DFT results

Si-I, vacancy adjacent to a substitutional Sn dopant, charge -1, spin 1/2, about C2h symmetry, nucleus: Si with 4 Si at 2.36 to 2.39 Å, 3.93 Å from the atom with the most spin, mean of 4 alike
functional: PBEsol on HSE06 geometries
remark: sensitive to the k-mesh; the isotropic part lacks core polarization
²⁹Si isotropic hyperfine coupling constant: -6.58 MHz
anisotropic part b of the silicon-29 hyperfine interaction (where A∥ = a + 2b): -1.28 MHz